Crystal; Theory; Remark; Static dielectric constant ε0
amorphous HfAlYZrOx (Hf:Al:Y:Zr = 38:29:26:7); r2SCAN meta-GGA; a learned potential made the glass; 15.564